First-principles data

formula & symmetry & system & method & remark & result \\
\hline
monoclinic ZrO2 & P21/c & Ir on Zr's site, charge +3, spin 2, about C1 symmetry, nucleus: Ir with 6 O at 1.86 to 2.00 Å, part of the defect and with the most spin & PBEsol on HSE06 geometries & transition-metal guests' couplings missed their lab check; not a gapped ground state in this method; the orbital term is left out, and may be large; the isotropic part lacks core polarization & anisotropic ¹⁹³Ir hyperfine constant b (A∥ = a + 2b) 0.62 MHz \\
polar orthorhombic (Pca21) ZrO2 with N on 3.12% of the anion sites and compensating vacancies on 1.56% of the O sites & - & (001) film at -2% biaxial strain, Zr32O61N2 cell, uniform polarization reversal with the polar and spacer layers swapping roles & DFT-LDA & not checked against measurements & ΔE$_{sw}$ (switching barrier) 52.4 meV per formula unit; energy of the polarization-reversed state with respect to the starting state, for a fixed dopant arrangement 41.6 meV per formula unit; P$_{s}$ along c (ΔP/2) 57.9 μC cm⁻² \\
bond scission in Ru(CO)$_{5}$* to give Ru(CO)$_{4}$* and CO* on Al-terminated RuAl(100) with a pre-existing Ru adlayer of 22.3 atoms per nm² & - & periodic surface cell of 1.61 square nanometres & harmonic transition-state theory on r2SCAN+rVV10//rev-vdW-DF2 & the same calculation in rev-vdW-DF2 missed its lab check on clean surfaces' barriers; the program warned about an electronic state; an adsorbed state may be short-lived; it may split as it lands; the search may have missed a lower arrangement of the layer; no saddle was found on the path; may be too fast, as any rise to the separated fragments isn't counted & log10 of the rate constant of the forward reaction in s⁻¹ at 200 °C 12.3; log10 of the rate constant of the forward reaction in s⁻¹ at 300 °C 12.4; log10 of the rate constant of the forward reaction in s⁻¹ at 400 °C 12.5 \\
Si & - & Cl$_{i}$-Sn$_{Si}$ complex, net spin moment: 0 μB for charge +1, 1 μB for charge 0 & HSE06 + one-dimensional multiphonon theory & the pair isn't bound at some charges; depends on the cell's size; from an extrapolated curve; near or past the s-wave limit, so it only shows fast capture; such values missed their lab check badly, and real capture can be far faster & σ$_{n}$ (direct multiphonon, 300 K, q = +1) 1.9e-12 cm²; σ$_{n}$ (direct multiphonon, 150 K, q = +1) 3.9e-12 cm²; σ$_{n}$ (direct multiphonon, 450 K, q = +1) 1.2e-12 cm²; electron capture coefficient C$_{n}$ at 300 K by direct multiphonon capture, initial charge state +1 4e-05 cm³/s; thermal activation energy of σ$_{n}$ near 300 K, electron capture at q = +1 -0.03 eV \\
CoSi$_{2}$ & Fm$\bar{3}$m & platinum atoms randomly occupying cobalt lattice sites, 9% of Co sites, equivalent to 2.9 per 100 total lattice sites & DFT (PBEsol) & - & r.m.s. atomic displacement √⟨u²⟩ relative to the lattice sites 0.08 angstrom; maximum principal strain of any cell against the equal-volume ideal crystal, uncertainty up to 2 percentage points 0.5 % \\
amorphous indium zinc oxide with an atomic In:Zn ratio of 5:1 & - & In atom (bonded to 5 O; 3.22 Å from the defect) at interstitial H (charge +1; as a hydroxyl; nearest metals In at 2.7 Å, Zn at 2.7 Å, In at 2.8 Å, In at 2.9 Å and In at 3.2 Å) & LAK on r2SCAN geometries & such values missed their lab check, which had only other elements; a learned potential made the glass; includes a lasting rearrangement of the glass & ¹¹⁵In quadrupolar coupling constant C_Q 134 MHz \\
SiH2I2 adsorbed on Si-terminated tetragonal WSi2(112) precovered with 6.4 Br per nm² & - & 1.24 nm² cell & r2SCAN+rVV10//rev-vdW-DF2 & the same calculation in rev-vdW-DF2 missed its lab check on clean surfaces; the surface itself rearranges; the layer has a lower arrangement that the search missed & adsorption energy ΔE$_{ads}$ (exothermic negative) -0.50 eV; E$_{ads}$ − E$_{ads}$(clean surface), positive if weaker 0.16 eV \\
intermediate of the gas-phase ligand exchange Pt(CH3)2(cod) + GeH4 → PtH(CH3)(cod) + GeH3CH3 & - & singlet, whose only reacting bonds are the old Pt-C and the new Pt-H; cod: 1,5-cyclooctadiene & ωB97M-V//ωB97X-D3(BJ) & not checked against measurements & ΔH_298 with respect to the isolated reactants 12.1 kJ/mol \\
amorphous indium gallium zinc oxide with an atomic ratio of In:Ga:Zn = 1:4:1 & - & Ga atom (bonded to 6 O; 2.81 Å from the defect) at interstitial H (charge -1; as a hydroxyl; nearest metals Ga at 2.3 Å, Ga at 2.4 Å, Ga at 2.6 Å, Ga at 2.7 Å and Ga at 2.8 Å) & LAK on r2SCAN geometries & such values missed their lab check; a learned potential made the glass; metals trap two of the electrons, and in HSE06 such forms are almost never as stable as charge +1; includes a lasting rearrangement of the glass & ⁷¹Ga quadrupole coupling constant (C_Q) 4.7 MHz \\
amorphous SiO2 with 4.1 OH per nm² & - & band of the Si-O stretch of O bonded to Mo and Si (mixed with the antisymmetric Mo-O stretch of O bonded to Mo and Si; one mode per cell) at the reacting site after the step O-H* + O-MoOCl3* → (O)2MoOCl2* + HCl (earlier: MoOCl4 binds at O-H and loses Cl as HCl), 1.5 nm² cell & DFT (PBEsol) & one small patch, and a learned potential made the glass; another conformer than in r2SCAN+rVV10; the product may have lower forms & mean bond distance of the stretching bonds 1.644 angstrom \\
MgZn$_{3}$Se$_{4}$ & P$\bar{4}$3m & Ta$_{Mg}$ center, chemically ordered alloy & DFT (r2SCAN) & the spin is unsure & number of singly occupied orbitals in the +3 charge state 0.0; number of singly occupied orbitals in the +2 charge state 1; number of singly occupied orbitals in the +1 charge state 2; m$_{loc}$(Ta), q = +2, PAW-sphere projection 0.68 μ_B; m$_{loc}$(Ta), q = +1, PAW-sphere projection 1.29 μ_B \\
gas-phase dissociation WHEt5 → WEt5 + H & - & - & r2SCAN-D4//ωB97X-D3(BJ) & not checked against measurements & ΔE$_{diss}$(0 K) 2.15 eV \\
the reaction HCHO* → HCO* + H* on Ru(0001) precovered with 11.8 F per nm² & - & 1.02 nm² cell & RPBE//rev-vdW-DF2 & the barrier may be far too high, as the path may not begin at the reactant's lowest pose; the top lies below the separated reactants or products & E$_{TS}$ − E$_{IS}$, with the adsorbed reactant as initial state 1.11 eV; E$_{a}$ of the reverse step, with the products adsorbed apart as the reference -0.04 eV; change in transition-state energy from the clean surface, with both energies relative to the gas 1.13 eV \\
MgO & - & v$_{O}$-Ti$_{Mg}$ complex, charge state -1, S = 3/2, approximately C_4v symmetry & PBEsol on HSE06 geometries & not a gapped ground state in this method & total spin population on the Mg atoms 0.54 electrons; total spin population on the O atoms 0.43 electrons; total spin population on the Ti atoms 2.03 electrons \\
bare Ir(111) slab & - & C atom (bonded to 3 H and C; one of 8 alike) of intact adsorbed Ti(OiPr)4, at a coverage of 0.63/nm² & RPBE ΔSCF on r2SCAN+rVV10 geometries & its lab check passed, but had no case like this & C 1s core-level binding energy (CLBE, Fermi-level reference, aligned to one measured peak) 284.75 eV \\
Mg at the CSL interface of Rh(111) with two graphene layers & - & most open Rh lattice site, one substitutional solute per 0.81 nm² of interface, 13:16 surface-cell coincidence, 13.9° rotation between lattices, graphene strain -1.6% / -1.6% & r2SCAN+rVV10 & not checked against measurements; an idealized interface, with no sites tried inside the graphene & segregation energy relative to a substitutional site in bulk Rh (negative = favorable segregation) -0.62 eV \\
conversion of NH$_{2}$OH and SiH(OH)$_{2}$(SiH$_{3}$) to Si(OH)$_{2}$(ONH$_{2}$)(SiH$_{3}$) and H$_{2}$ in an aqueous medium & - & purely implicit solvation in pure water, undissociated molecules at 1 M & r2SCAN-D4/SMD//B3LYP-D4 & checked against only a few measurements & free-energy change ΔG from reactants to products at 25 °C -86.1 kJ/mol \\
wz-GaN:Li,Ti with 8.33% Li and 16.7% Ti as percentages of all cation sites & - & relaxed lattice parameters and positions (zero stress), one Ga$_{36}$Ti$_{8}$Li$_{4}$N$_{48}$ SQS, no configurational averaging & r2SCAN+rVV10 & - & effective CN of Ga 3.9; mean interatomic distance from Ga to its bonded neighbors 1.943 angstrom; effective CN of Ti 3.9; mean interatomic distance from Ti to its bonded neighbors 1.922 angstrom; effective CN of Li 3.9; mean interatomic distance from Li to its bonded neighbors 2.033 angstrom \\
amorphous gallium zinc oxide with an atomic Ga:Zn ratio of 1:2 & - & O atom (bonded to 1 Ga and 2 Zn; 3.50 Å from the defect) at an O vacancy (charge 0; the missing O was bonded to 1 Ga and 3 Zn; nearest metals Zn at 1.7 Å, Zn at 1.8 Å, Zn at 1.9 Å, Ga at 3.0 Å and Zn at 3.2 Å) & DFT (r2SCAN) & not checked against measurements; a learned potential made the glass; includes a lasting rearrangement of the glass; with the core hole its sign may differ & initial-state contribution to the O 1s binding energy shift from the average over O atoms in the defect-free film -0.91 eV; change in the atom's initial-state O 1s binding energy on introducing the defect -0.34 eV \\
β-Ga$_{2}$O$_{3}$ & - & In$_{Ga}$-Ca$_{Ga}$ complex, charge 0, spin 1/2, on the Ga site with 6 O at a mean 2.00 Å and the Ga site with 6 O at a mean 2.00 Å, about C1 symmetry, nucleus: O with 3 Ga at 1.84 to 1.97 Å, 2.79 Å from the atom with the most spin & hybrid DFT (HSE06) & - & isotropic hyperfine parameter a for ¹⁷O -13.1 MHz; ¹⁷O anisotropic hfi parameter (A∥ − a)/2 -10.8 MHz; C$_{Q}$(¹⁷O) 4.25 MHz; EFG asymmetry parameter η 0.51; Voronoi spin population of the atom 0.060 electrons; N$_{s}$↑ − N$_{s}$↓ in the atom's PAW sphere 0.002 electrons \\
H$_{3}$PO$_{4}$-promoted aqueous-phase hydrolysis of the Si-O linkage in the SiF$_{3}$-OSi(OSiH$_{3}$)$_{3}$ cluster representing SiO$_{2}$ & - & 3 added explicit waters, c(etchant) = 1 mol/L, along the associative path & r2SCAN-D4/SMD//B3LYP-D4 & this method missed its lab check; the change with temperature is unreliable & base-10 logarithm of the per-bond Eyring rate in s⁻¹ at 80 °C and an etchant concentration of 1 mol L⁻¹ 6.9; base-10 logarithm of the per-bond Eyring rate in s⁻¹ at 160 °C and an etchant concentration of 1 mol L⁻¹ 6.0 \\
Dy$_{2}$O$_{3}$ & Ia$\bar{3}$ & Ag$_{i}$ center & hybrid DFT (HSE06) & a lower state may be missing; the carriers may be the host's own; less sure for a partly filled d or f shell; a charge may not be stable; the host's gap may be too narrow; this method missed its lab check & (3+/2+) charge transition level above the VBM 0.33 eV; (3+/2+) charge transition level below the CBM 5.13 eV \\
PtAl2 & Fm-3m & Zn migration by the vacancy mechanism, on Al's site, paired with a vacancy of Al & optB86b-vdW on r2SCAN geometries & the same calculation in r2SCAN missed its lab check & extrinsic diffusion activation energy (fixed vacancy concentration) 0.89 eV \\
diffusion of the pair of substitutional Ag and a vacancy on Al sites in bulk L12 Al3Sc & - & - & DFT (PBEsol) & not checked against measurements & migration activation energy 1.14 eV \\
polar Pca2₁ HfO$_{2}$ with cation-site fractions of 3.12% Sr and 6.25% Nb & - & stress-free boundary conditions, one quasirandom Hf$_{29}$Nb$_{2}$SrO$_{64}$ simulation cell, whole-cell polarization switching that swaps polar and spacer layers & DFT (r2SCAN) & not checked against measurements; another path to the same state is lower & ΔE$_{sw}$ (switching barrier) 51.7 meV per formula unit \\
Al(acac)(CH$_{3}$)$_{2}$(a) → Al(CH$_{3}$)$_{2}$(a) + acac(a) on cobalt (0001) & - & acac: acetylacetonate & rev-vdW-DF2 & this method puts whole depositions too far uphill & surface reaction energy ΔE, each adsorbate in its own cell 0.70 eV \\
amorphous indium gallium zinc oxide with an atomic ratio of In:Ga:Zn = 5:1:6 & - & Zn atom (bonded to 4 O; to 5 O without the defect; 2.79 Å from the defect) at an O vacancy (charge +2; the missing O was bonded to 1 In and 2 Zn; nearest metals In at 2.2 Å, Zn at 2.7 Å, Zn at 2.8 Å, Zn at 2.8 Å and Zn at 3.0 Å) & DFT (r2SCAN) & not checked against measurements; a learned potential made the glass; includes a lasting rearrangement of the glass; without the cell's charged background, about 0.2 eV higher per unit of positive charge; with the core hole its sign may differ & initial-state contribution to the Zn 1s binding energy shift from the average over Zn atoms in the defect-free film 0.09 eV; change in the atom's initial-state Zn 1s binding energy on introducing the defect 0.00 eV \\
4H-SiC & P63mc & Ir on Si's site, 4H polytype, charge 0, spin 1/2, on the hexagonal site of Si, about Cs symmetry, nucleus: Si with 4 C at 1.88 to 1.89 Å, 3.11 Å from the atom with the most spin & hybrid DFT (HSE06) & the isotropic part lacks core polarization & ²⁹Si A-tensor principal component of least magnitude -26.8 MHz; ²⁹Si principal hyperfine coupling constant (intermediate in magnitude) -27.2 MHz; ²⁹Si A-tensor eigenvalue of greatest magnitude -31.5 MHz \\
interstitial H close to the interface between an h-BN overlayer and monolayer WSe$_{2}$ & - & ML WSe$_{2}$, d = 0.5 Å from interface 2, coordinated by 1 N for q = +1 and by 1 B for q = -1 & HSE06+D3(BJ) & one site in one model; includes a wider rearrangement of the stack; not converged with the cell's size; this method missed its lab check & effective correlation energy U_eff at charge state 0 -0.61 eV \\
aqueous reaction of H$_{3}$PO$_{4}$ with TiF$_{3}$-NHTi(OH)$_{3}$ (a model cluster for the oxidised surface of titanium nitride) that breaks the Ti–N bond & - & pathway with the entering group first bound to the metal, at 1 M etchant with 3 more explicit waters & B3LYP-D4/C-PCM & this method missed its lab check; rough, as its top isn't a saddle; the metal has fewer neighbors than in many solids, so may react far more easily than its film; the metal may hold too few waters; ωB97M-V's barriers on metals are below measured ones; forms with a further bridge, which can be much lower, were left out & rise in G at 25 °C evaluated between the same two points as the ωB97M-V barrier 42.7 kJ/mol \\
gas-phase oxidative addition of HI to the acetylacetonate complex Rh(C$_{2}$H$_{4}$)$_{2}$(acac), yielding the iodine-bearing product RhH(C$_{2}$H$_{4}$)$_{2}$(acac)I & - & acac: acetylacetonate & ωB97M-V//ωB97X-D3(BJ) & this method missed its lab check on activation energies; part of the path wasn't followed, so the barrier may be higher & enthalpic barrier at 298 K from infinitely separated reactants along the singlet reaction path 12.3 kJ/mol \\
amorphous indium gallium zinc oxide with an atomic ratio of In:Ga:Zn = 5:1:3 & - & O atom (of those within 4 Å) whose 1s level changes most at an O vacancy holding one H (charge -1; with two electrons trapped on metals) & HSE06 on r2SCAN geometries & such values missed their lab check; a learned potential made the glass; most sites may ionize in a larger cell; most sites are probably less stable than at charge +1 & ¹⁷O C_Q magnitude (mean of 18 sites) 3.75 MHz; lowest absolute value of C_Q(¹⁷O) across 18 sites 1.99 MHz; ¹⁷O NMR quadrupolar coupling magnitude abs(C_Q), highest of 18 sites 6.52 MHz; standard deviation (1σ) of the magnitude of the ¹⁷O quadrupolar coupling constant C_Q over 18 sites 1.26 MHz; ¹⁷O NMR quadrupolar coupling magnitude abs(C_Q), averaged over the 4 sites with 2 O–In and 2 O–Zn bonds each 3.16 MHz; size of the quadrupole coupling C_Q of ¹⁷O, mean over the 3 sites where it's bonded to 1 In, 1 Ga and 1 Zn 5.20 MHz \\